* Na<sub>2</sub>SrSbH (P4/mmm): DFT (PBEsol) calculated E<sub>g</sub>^dir 1.180 eV